DFT results

formula & method & shortest Ru–Al bond length between adsorbate and surface [Å] & minimum Ru(ads)-Ru(surf) bond distance [Å] \\
\hline
atomic Ru surface species on the Al-terminated (100) face of RuAl & rev-vdW-DF2 & 2.46 & 2.99 \\